Simulation summary

| formula | symmetry | system | functional | remark | result |
|---|---|---|---|---|---|
| Pb2Ti3O8 | C2/m | (110) surface, 16.0 Å film | r2SCAN+rVV10 | - | electron affinity χ 3.13 eV |
| CaMn$_{2}$NP | - | (100)-oriented film, about 7 Å thick (on the ordered crystal's own axes), with Zn for the outermost Mn | PBEsol+DMFT | - | highest long-lived on-site d-electron moment in the paramagnetic (PM) phase 1.161 Bohr magnetons; largest instantaneous d-shell magnetic moment 2.247 Bohr magnetons; m*/m$_{band}$ 2.127 |
| NbTi$_{2}$Si$_{3}$C$_{6}$ | P3m1, #156 | neutral Nb vacancy ($\mathrm{V_{Nb}}$), 48-atom cell | AM05 | - | density of electronic states g(E) within roughly 0.4 eV on either side of the Fermi level 0.167 states/eV per atom |
| HfIrAl$_{2}$ (0 1 0) | Cmcm, #63 | 4.8 Å film | rev-vdW-DF2 | doubtful: it includes the strain energy of another functional's geometry | γ$_{surf}$ 2.13 J/m² |
| BiSbSTe2 | Cm | sheet, 1 layer | rev-vdW-DF2 | doubtful | electron affinity χ 4.27 eV |
| wolframite-type GaTaO4 | P2/c | (010) surface, 16.7 Å film | PBEsol | - | electron affinity χ 4.31 eV |
| Cu2Pd8Pt | C2/m | - | MACE-MPA-0 (machine-learned potential) | - | bulk modulus 156 GPa |
| Sc2TiAs3 | I4/mmm | (110) surface, 5.3 Å film | r2SCAN | - | γ$_{surf}$ 0.67 J/m² |
| PtZn$_{7}$ | Fm-3m, #225 | Pd substituting for Pt ($\mathrm{Pd_{Pt}}$), 25% Pd | OFR2 | - | density of electronic states g(E) within roughly 0.4 eV on either side of the Fermi level 0.244 states/eV per atom |
| Pb2HgO2Cl2 | C2/m | sheet, 1 layer | r2SCAN+rVV10 | - | average nearest-neighbor distance ⟨d$_{NN}$⟩ 2.401 Å; geometric thickness (center to center of the outermost atoms) 4.305 Å; unit-cell parameter a 3.900 Å; lattice constant b 11.82 Å |
| MgZrO$_{3}$ (11-20) | R-3, #148 | 8.0 Å film | MACE-MPA-0 (machine-learned potential) | - | γ$_{surf}$ 1.29 J/m² |
| HfPdSn | P6$_{3}$mc, #186 | Sc substituting for Hf ($\mathrm{Sc_{Hf}}$), 1 in 12 | r2SCAN | - | density of electronic states g(E) within roughly 0.4 eV on either side of the Fermi level 0.186 states/eV per atom |